DFT results

Task: estimate the RPBE result for the Pr₂Zn(107) surface [I4/mmm, tetragonal] (slab: large).
Answer: energy of hydrogen adsorption with the revised Perdew–Burke–Ernzerhof (RPBE) functional -0.72 eV

Q: What does RPBE give for the FeSi-type RhSn(100) surface?
A: The energy of hydrogen adsorption with the revised Perdew–Burke–Ernzerhof (RPBE) functional is 0.02 eV, the OH adsorption energy using the revised PBE functional of Hammer, Hansen and Nørskov is 0.46 eV and the energy of adsorption of H minus that of OH using the Hammer–Hansen–Nørskov revised PBE (RPBE) functional is -0.44 eV.

Task: estimate the RPBE result for the Al₄InSb₅(120) surface [I-4, tetragonal] (slab: large).
Answer: energy of hydrogen adsorption with the revised Perdew–Burke–Ernzerhof (RPBE) functional 0.63 eV

Task: estimate the RPBE result for the In₂SSe₂(110) surface [I4₁md, tetragonal] (remark: relaxed again to a volume 13% larger than its try's).
Answer: energy of hydrogen adsorption with the revised Perdew–Burke–Ernzerhof (RPBE) functional 0.37 eV

Q: What does RPBE give for the (210) surface of MnNiAs [Pnma]?
A: The energy of hydrogen adsorption with the revised Perdew–Burke–Ernzerhof (RPBE) functional is -0.43 eV, the OH adsorption energy using the revised PBE functional of Hammer, Hansen and Nørskov is -0.03 eV and the energy of adsorption of H minus that of OH using the Hammer–Hansen–Nørskov revised PBE (RPBE) functional is -0.40 eV.

Q: What does RPBE give for the C₄Nb₃Ta₂(010) surface [C2/m, monoclinic] (slab: large)?
A: The energy of hydrogen adsorption with the revised Perdew–Burke–Ernzerhof (RPBE) functional is -0.46 eV.

Q: What does RPBE give for the Ga₄TbTi₂(101) surface [I4/mmm, tetragonal]?
A: The energy of hydrogen adsorption with the revised Perdew–Burke–Ernzerhof (RPBE) functional is -0.36 eV.

Task: estimate the RPBE result for the GeMnZr(210) surface [Pnma, orthorhombic].
Answer: energy of hydrogen adsorption with the revised Perdew–Burke–Ernzerhof (RPBE) functional -0.84 eV, OH adsorption energy using the revised PBE functional of Hammer, Hansen and Nørskov -1.37 eV and energy of adsorption of H minus that of OH using the Hammer–Hansen–Nørskov revised PBE (RPBE) functional 0.53 eV

Q: What does RPBE give for the Ir₂NbTi(102) surface [P4/mmm, tetragonal]?
A: The energy of hydrogen adsorption with the revised Perdew–Burke–Ernzerhof (RPBE) functional is -0.587 eV.

Q: What does RPBE give for the (102) surface of CaZnBi2 [P4/nmm]?
A: The energy of hydrogen adsorption with the revised Perdew–Burke–Ernzerhof (RPBE) functional is 0.27 eV.

Task: estimate the RPBE result for the BMo₃(010) surface [Cmcm, orthorhombic].
Answer: energy of hydrogen adsorption with the revised Perdew–Burke–Ernzerhof (RPBE) functional -0.953 eV, CO adsorption energy using the revised PBE functional of Hammer, Hansen and Nørskov -1.98 eV and energy of adsorption of H minus that of CO using the Hammer–Hansen–Nørskov revised PBE (RPBE) functional 1.02 eV

Task: estimate the RPBE result for the AsPdTe(100) surface [P2₁3, cubic].
Answer: energy of hydrogen adsorption with the revised Perdew–Burke–Ernzerhof (RPBE) functional 0.14 eV, OH adsorption energy using the revised PBE functional of Hammer, Hansen and Nørskov 0.36 eV and energy of adsorption of H minus that of OH using the Hammer–Hansen–Nørskov revised PBE (RPBE) functional -0.22 eV

Q: What does RPBE give for the B₂NbNi₂(111) surface [C2/m, monoclinic] (slab: large)?
A: The energy of hydrogen adsorption with the revised Perdew–Burke–Ernzerhof (RPBE) functional is -0.408 eV, the CO adsorption energy using the revised PBE functional of Hammer, Hansen and Nørskov is -1.35 eV and the energy of adsorption of H minus that of CO using the Hammer–Hansen–Nørskov revised PBE (RPBE) functional is 0.94 eV.

Q: What does RPBE give for the Cd₂MgSe₄Zn(110) surface [I-4, tetragonal] (remark: relaxed again to a volume 9% larger than its try's)?
A: The energy of hydrogen adsorption with the revised Perdew–Burke–Ernzerhof (RPBE) functional is 0.72 eV.

Task: estimate the RPBE result for C₉Zr₁₀ [C2/c, monoclinic].
Answer: energy of hydrogen adsorption with the revised Perdew–Burke–Ernzerhof (RPBE) functional -0.966 eV

Task: estimate the RPBE result for PdPt₂Sb₂ [R-3m, rhombohedral].
Answer: energy of hydrogen adsorption with the revised Perdew–Burke–Ernzerhof (RPBE) functional -0.16 eV, energy of sulfur adsorption with the revised Perdew–Burke–Ernzerhof (RPBE) functional -0.278 eV and DFT-RPBE ΔΔE_ads(H − S) 0.12 eV